DFT results

[r2SCAN] Sc2Se3 (scandium selenide) [Fddd]: formation enthalpy = -1.97 eV per atom
[r2SCAN] (Zr0.25Hf0.75)2Si [I4/mcm], random solid solution: formation enthalpy = -0.80 eV per atom